| formula | system | functional | remark | E_bind (> 0 if bound) relative to interstitial H 4.6 Å into amorphous Al₂O₃, E_F at CBM (a-HfO₂) [eV] |
|---|---|---|---|---|
| an O vacancy with added H near the interface of amorphous HfO2 on amorphous Al2O3 | 0.9 Å into the amorphous Al2O3 from interface 1 | r²SCAN | one site in one model; includes a wider rearrangement of the stack; not checked against measurements | 0.37 |